Simulation summary

Formula & Symmetry & Case & Method & Remark & Result \\
\hline
lithium magnesium indium oxide LiMg$_{6}$InO$_{8}$ & P4/mmm, tetragonal & +1.5% (110) biaxial strain, out-of-plane dimension fixed & MACE-MPA-0 (machine-learned potential) & - & ΔE vs. the undeformed cell 4.983 meV/atom; average in-plane stress (tensile positive) 5.080 GPa \\
K4PbI6 & Pbam & +3% uniaxial strain along [001], other dimensions held & GGA-PBEsol & - & ΔE vs. the undeformed cell 2.503 meV/atom; uniaxial normal stress (compression negative) 0.657 GPa \\
MoSTe & P-3m1 & +1.6% biaxial strain in the (0001) plane & SevenNet-l3i5+D3(BJ) (machine-learned potential) & - & ΔE vs. the undeformed cell 4.870 meV/atom; average in-plane stress (tensile positive) 2.288 GPa \\
In$_{4}$Sb$_{3}$I$_{3}$ & P2/m, monoclinic & biaxial ε$_{∥}$ = -2.25%, (001) plane & r2SCAN meta-GGA & doubtful: it includes the strain energy of another functional's geometry & ΔE vs. the undeformed cell 16.54 meV/atom \\
spinel ZnNi$_{2}$O$_{4}$ & - & biaxial ε$_{∥}$ = +3.6%, (111) plane & MACE-MPA-0 (machine-learned potential) & - & ΔE vs. the undeformed cell 23.82 meV/atom; average in-plane stress (tensile positive) 10.18 GPa \\
Hf2ZrTi2N5 & I4/mmm & +0.75% biaxial strain in the (001) plane & PET-OMat-S (machine-learned potential) & - & ΔE vs. the undeformed cell 2.142 meV/atom; average in-plane stress (tensile positive) 4.054 GPa \\
double perovskite MgLa$_{2}$TiO$_{6}$ & - & +3% (001) biaxial strain, out-of-plane dimension fixed & GGA-PBE & - & ΔE vs. the undeformed cell 20.88 meV/atom; average in-plane stress (tensile positive) 8.648 GPa \\
ordered Hf$_{0.5}$Ti$_{0.5}$S$_{2}$ & P$\bar{3}$m1, trigonal & biaxial ε$_{∥}$ = +2%, (0001) plane & r²SCAN+D3(BJ) & - & ΔE vs. the undeformed cell 8.522 meV/atom; average in-plane stress (tensile positive) 3.359 GPa \\